{"compound": "Mn impurity at the (101̄2) symmetric tilt boundary with [12̄10] tilt axis in hexagonal close-packed Ru", "system": "substitutional at a Ru site 2.9 Å from the GB plane, one solute per 0.69 nm²", "method": "r2SCAN meta-GGA", "remark": "this method missed its lab check", "segregation energy from a substitutional site in bulk Ru (negative if bound) [eV]": -0.10}